Within HSE06, Mg6Ir2Ag in P-3m1, #164 is found to have a density of states within about 0.4 eV of the Fermi level of 0.332 states/eV per atom.

Within PBEsol, Au2Cu2AlIn3Te8 in C2, #5 is found to have an energy of mixing from AuCuIn2Te4 and AuCuAl2Te4 in the I-4 structure of 5.334 meV/atom.

Within r2SCAN, a Ga-on-Zn substitution (Ga_Zn) in Fe3ZnAl4 in P4/mmm, #123 (1 in every 4 substituted) (remark: doubtful) is found to have a density of states within about 0.4 eV of the Fermi level of 0.519 states/eV per atom, a spin polarisation near the Fermi level of 0.01 %, a net spin moment of the cell of 7.21 μB and a largest spin moment on one atom of 2.475 μB.

Neutral antisite Pt on the Sc sublattice (Pt_Sc) in Sc2CrPt9 in P4/mmm, #123 (cell size N_atoms = 24) was studied in r2SCAN, where its mean outward shift of the defect site's first shell of neighbours equals 0.004 Å and its largest shift of a host atom equals 0.071 Å.

Within LDA, a (10-10) slab of AuBi2Sb in R-3m, #166 (3.7 Å slab) is found to have a work function of 4.57 eV.

HfPtPd2 in Cmcm, #63 was studied in HSE12s, where its density of states within about 0.2 eV of the Fermi level equals 0.238 states/eV per atom.

A Ru-on-Rh substitution (Ru_Rh) in ScRhTe in F-43m, #216 (1 in every 8 substituted) was studied in r2SCAN+rVV10, where its substitution energy equals 1.34 eV.

ZnCd4Se2Te3 in Cm, #8 was studied in Stillinger-Weber (force field), where its volume equals 30.2 Å³ per atom.

Within r2SCAN+SOC, a (001) slab of Ba4Sr2Ca3 in C2/m, #12 (9.9 Å slab) (remark: doubtful: it includes the strain energy of another functional's geometry) is found to have a surface energy of 0.36 J/m².

Within PBEsol, a (100) slab of BaAg2SiSe2Te2 in C2, #5 (7.3 Å slab) is found to have a surface energy of 0.22 J/m².

Within WC, a neutral In vacancy (V_In) (site 1 of 2) in KScIn2Br6 in R3, #146 (vs. pure elements, 30 atoms/cell) (remark: doubtful: it includes the strain energy of another functional's geometry) is found to have a defect formation energy of 1.12 eV.

Li9Sb2As in Immm, #71 was studied in GW (G0W0 from HSE06), where its computed band gap equals 1.43 eV.

A Pb-on-Ge substitution (Pb_Ge) in β-molybdenum digermanide (1 in every 18 substituted) was studied in r2SCAN, where its lattice constant a equals 3.344 Å, its lattice constant c equals 8.287 Å, its mean distance from the doped site to its 10 nearest neighbours equals 2.818 Å and its change in volume per atom equals 2.666 %.

MnFeCo3Ni2Pd in P-1, #2 was studied in PBEsol, where its density of states within about 0.4 eV of the Fermi level equals 1.171 states/eV per atom, its spin polarisation near the Fermi level equals -19.16 %, its largest spin moment on one atom equals 2.839 μB and its energy of mixing from MnFeCo3Ni3 and MnFeCo3Pd3 in the C2/m structure equals 26.54 meV/atom.

Within r2SCAN+rVV10, a (110) slab of Cs2LiFeCl6 in Fm-3m, #225 (14.1 Å slab) (remark: not the ground state) is found to have a net moment of 0.50 μB per atom.

Within HSE06, a neutral interstitial F atom (F_i) in NaLaHf2O6 in Imm2, #44 (cell size N_atoms = 30) is found to have a largest shift of a host atom of 0.836 Å.

Within r2SCAN, a (311) slab of L12 FePd3 in Pm-3m, #221 (4.6 Å slab) is found to have a net moment of 1.13 μB per atom.

Within PET-OMAD-S (machine-learned potential), Hf2NbAl in Cmcm, #63 is found to have an energy of formation of -0.22 eV per atom.

Within AM05, Pd7Cu2 in P-31m, #162 is found to have a density of states within about 0.4 eV of the Fermi level of 1.377 states/eV per atom.

TiMo3S5Se3 in P3m1, #156 was studied in r2SCAN+D3(BJ), where its density of states within about 0.4 eV of the Fermi level equals 0.134 states/eV per atom.

Within r2SCAN+rVV10+SOC, Ba6IrPtAu2 in R3 is found to have a density of states within about 0.4 eV of the Fermi level of 0.626 states/eV per atom.

A (11-20) slab of RbCoBiCl6 in P312, #149 (6.7 Å slab) was studied in PBEsol, where its surface energy equals 0.05 J/m².

Within PBEsol, a (101) slab of Sr2PdGa10 in I4/mmm, #139 (4.3 Å slab) is found to have a surface energy of 0.93 J/m².

Within r2SCAN, a neutral Pt vacancy (V_Pt) in Ba2IrPtGe in P4/nmm, #129 (cell size N_atoms = 30) is found to have a density of states within about 0.4 eV of the Fermi level of 0.441 states/eV per atom.